We ran HSE06 on the H_i–H_i center in c-BN (charge +1, spin 1/2, about C3v symmetry, nucleus: B with 4 N at 1.51 to 1.61 Å and 1 H at 1.57 Å, 1.57 Å from the atom with the most spin, mean of 3 alike) (remark: this charge is never the stable one; in a test radical the isotropic part was over 25% off the all-electron value) and found that its isotropic ¹¹B hyperfine coupling a is 29.0 MHz and its axial ¹¹B hyperfine coupling b (A∥ = a + 2b) is 1.30 MHz.